Relaxed structures from a DFT study of an O dangling bond (backed by one Si) near the interface of SiO2 on the polar faces of 4H-SiC

They can include metastable forms and reference structures, such as a clean host or a free molecule. Learned potentials proposed many of the starting structures, and made any amorphous part.

A reaction's end (C91H9O63Si120, charge +1), relaxed in HSE06:
283
Lattice="11.0972 0 0 -0.4268 11.089 0 -0.8096 0.6209 25.9901" pbc="T T T"
C 4.046 4.619 0.512
C 3.154 7.609 0.635
C 7.95 1.032 0.741
C 4.921 1.619 0.656
C 0.956 5.285 0.731
C 6.141 6.848 0.711
C 8.259 9.017 0.71
C 10.837 0.099 0.776
C 1.874 2.367 0.77
C 10 3.037 0.801
C 7.019 3.876 0.788
C 9.171 6.053 0.813
C 0.168 8.275 0.814
C 5.292 9.802 0.79
C 2.304 10.546 0.769
Si 3.615 2.883 1.238
Si 2.738 5.837 1.176
Si 5.722 5.115 1.298
Si 4.862 8.07 1.336
Si 1.881 8.803 1.348
Si 7.021 10.312 1.276
Si 1.446 0.647 1.386
Si 6.583 2.161 1.357
Si 0.593 3.564 1.392
Si 8.724 4.305 1.397
Si -0.24 6.569 1.443
Si 7.84 7.306 1.352
Si 9.967 9.485 1.382
Si 4.021 11.028 1.365
Si 9.62 1.351 1.505
C 2.737 5.827 3.132
C 6.58 2.137 3.244
C 3.607 2.884 3.168
C 5.714 5.096 3.202
C 7.862 7.303 3.238
C 4.864 8.056 3.222
C 1.892 8.789 3.238
C 7.02 10.297 3.198
C 4.022 11.021 3.246
C 1.455 0.653 3.267
C 9.588 1.374 3.341
C 0.605 3.594 3.271
C 8.722 4.342 3.271
C -0.235 6.555 3.297
C 9.985 9.506 3.266
Si 5.295 3.373 3.843
Si 2.327 4.11 3.822
Si 4.434 6.325 3.823
Si 6.579 8.554 3.834
Si 6.158 0.414 3.86
Si 3.172 1.164 3.853
Si 0.197 1.881 3.921
Si 8.284 2.618 3.891
Si 10.431 4.828 3.894
Si 7.424 5.579 3.855
Si 1.483 7.055 3.853
Si 9.568 7.787 3.888
Si 3.594 9.291 3.861
Si 0.606 10.011 3.877
Si 8.712 10.736 3.898
C 5.298 3.366 5.747
C 2.327 4.11 5.738
C 4.441 6.325 5.732
C 6.579 8.546 5.738
C 6.157 0.404 5.755
C 3.172 1.159 5.758
C 0.188 1.883 5.798
C 8.282 2.618 5.776
C 10.427 4.832 5.777
C 7.428 5.579 5.751
C 1.478 7.055 5.753
C 9.571 7.79 5.773
C 3.595 9.287 5.757
C 0.61 10.015 5.773
C 8.711 10.742 5.781
Si 1.472 0.654 6.392
Si 9.567 1.384 6.38
Si 6.57 2.126 6.373
Si 3.597 2.879 6.38
Si 0.624 3.612 6.38
Si 8.713 4.346 6.372
Si 5.717 5.094 6.36
Si 2.749 5.827 6.379
Si -0.233 6.56 6.373
Si 7.854 7.308 6.363
Si 4.872 8.05 6.362
Si 1.895 8.782 6.379
Si 9.999 9.516 6.384
Si 7.001 10.261 6.383
Si 4.023 11.009 6.377
C 7.855 7.31 8.249
C 1.471 0.66 8.285
C 9.566 1.384 8.263
C 6.565 2.119 8.267
C 3.596 2.875 8.284
C 0.625 3.614 8.268
C 8.716 4.341 8.258
C 5.718 5.094 8.252
C 2.748 5.825 8.281
C -0.233 6.561 8.26
C 4.873 8.048 8.26
C 1.895 8.781 8.271
C 10 9.52 8.268
C 6.999 10.262 8.275
C 4.02 11.004 8.276
Si 6.989 3.85 8.847
Si 9.145 6.081 8.848
Si 7.859 0.898 8.886
Si 4.857 1.634 8.915
Si 1.894 2.391 8.92
Si 10.019 3.105 8.86
Si 4.024 4.595 8.916
Si 1.043 5.331 8.908
Si 6.15 6.818 8.882
Si 3.176 7.551 8.907
Si 0.187 8.286 8.883
Si 8.286 9.032 8.881
Si 5.293 9.767 8.905
Si 2.318 10.506 8.901
Si -0.669 11.249 8.877
C 10.026 3.093 10.747
C 6.983 3.836 10.721
C 9.142 6.071 10.726
C 7.861 0.9 10.799
C 4.839 1.627 10.845
C 1.89 2.405 10.836
C 4.035 4.597 10.832
C 1.044 5.328 10.818
C 6.153 6.82 10.779
C 3.179 7.553 10.815
C 0.182 8.282 10.768
C 8.288 9.036 10.772
C 5.292 9.768 10.812
C 2.31 10.508 10.792
C -0.663 11.25 10.767
Si 8.711 4.323 11.22
Si 1.467 0.665 11.395
Si 9.593 1.378 11.365
Si 6.554 2.126 11.366
Si 5.763 5.093 11.4
Si -0.257 6.556 11.378
Si 7.866 7.3 11.366
Si 1.882 8.784 11.404
Si 10.006 9.524 11.363
Si 7.002 10.254 11.413
Si 3.585 2.894 11.499
Si 0.593 3.62 11.471
Si 2.756 5.832 11.451
Si 4.884 8.046 11.455
Si 3.999 10.972 11.466
C 8.701 4.255 13.039
C 7.899 7.294 13.238
C 10.016 9.55 13.226
C 1.463 0.677 13.251
C 6.548 2.107 13.322
C 5.829 5.093 13.288
C -0.284 6.547 13.254
C 1.862 8.786 13.278
C 7.001 10.259 13.302
C 9.594 1.37 13.373
C 0.542 3.636 13.442
C 2.774 5.849 13.356
C 4.905 8.044 13.398
C 3.988 10.953 13.391
Si 8.275 2.592 13.505
C 3.584 2.915 13.466
Si 9.598 7.827 13.811
Si 6.126 0.366 13.949
Si 10.228 4.88 13.916
Si 7.632 5.541 13.862
Si 4.538 6.293 13.927
Si 1.413 7.068 13.884
Si 6.65 8.516 13.941
Si 0.609 10.039 13.869
Si 8.715 10.714 13.895
Si 3.148 1.137 13.96
Si 0.224 1.87 13.988
Si 5.347 3.422 13.956
Si 3.532 9.193 14.028
Si 2.243 4.191 14.054
C 8.9 5.172 15.333
H 1.237 7.124 15.331
O 9.559 7.991 15.435
O 4.787 6.144 15.548
O 0.65 10.202 15.509
O 8.716 10.518 15.527
O 6.052 0.455 15.557
O 2.925 1.019 15.583
O 0.394 1.633 15.638
O 5.583 3.629 15.576
O 6.998 8.547 15.565
O 3.302 8.919 15.639
H 8.626 4.181 15.726
O 1.974 4.475 15.66
Si 8.485 9.01 16.109
Si 1.506 0.524 16.215
H 9.063 5.834 16.175
Si 5.192 4.9 16.517
Si 6.218 0.749 17.131
H 10.401 1.765 17.112
Si 2.4 5.117 17.098
O 2.447 6.731 17.077
Si 3.062 8.234 17.11
O 7.463 1.764 17.291
O 3.877 4.526 17.369
O 4.893 1.472 17.725
O 6.262 5.277 17.652
O 8.752 8.936 17.669
O 4.523 8.19 17.778
O 6.059 10.399 17.83
O 1.204 11.474 17.808
O 10.01 1.532 17.961
O 2.058 9.082 18.048
O 1.512 4.579 18.33
Si 8.596 2.151 18.384
O 8.7 3.773 18.479
Si 5.57 9.068 18.623
O 8.941 6.473 18.682
Si 8.383 7.98 18.92
Si 1.465 10.304 18.934
O 6.774 8.067 19.01
Si 4.551 2.213 19.134
O 2.991 2.598 19.267
Si 5.875 5.033 19.252
O 5.48 3.481 19.405
Si 8.694 5.064 19.464
Si 1.885 3.698 19.657
H 4.822 5.929 19.719
O 0.059 10.008 19.654
O 8.147 1.458 19.771
O 4.865 9.555 19.973
O 7.224 5.226 20.12
O 2.51 10.647 20.14
O 0.53 2.989 20.183
O 9.038 8.585 20.245
O 4.96 1.151 20.265
O 9.791 4.837 20.615
Si 4.055 10.758 20.659
Si 10.078 9.679 20.813
O 2.432 4.646 20.878
Si 8.657 1.156 21.272
Si -0.518 3.584 21.28
O 9.229 10.967 21.293
O 9.53 2.452 21.717
O 1.046 6.686 21.761
O -0.258 8.998 22.067
O 7.337 0.929 22.201
Si 1.646 5.236 22.176
O 4.511 10.674 22.209
O 0.404 4.205 22.478
Si 0.184 7.621 22.763
Si 5.614 11.518 23.062
O 9.964 6.774 23.22
O 2.521 5.484 23.513
O 5.211 1.556 23.838
O 1.133 7.91 24.047
O 8.82 4.448 24.126
O 4.106 3.687 24.24
O 9.741 2.017 24.333
O 5.063 5.981 24.325
O 3.921 8.172 24.284
O 6.662 8.234 24.302
O 2.369 10.105 24.349
O 6.155 10.64 24.292
O 2.614 1.57 24.382
O 8.699 10.363 24.356
O -0.014 11.238 24.35
Si 9.58 5.863 24.489
Si 3.667 5.161 24.614
Si 4.068 2.19 24.758
Si 5.303 7.502 24.833
Si 2.426 8.55 24.774
Si 7.301 9.662 24.844
Si 1.486 11.31 24.916
Si 9.618 11.616 24.902
Si 8.783 3.108 25.065
O -0.11 5.653 25.311
O 7.433 2.13 25.357
O 8.544 6.75 25.373
H 0.982 2.997 25.666
H 6.24 4.485 25.684
H -0.661 8.849 25.71
H 4.453 10.433 25.687
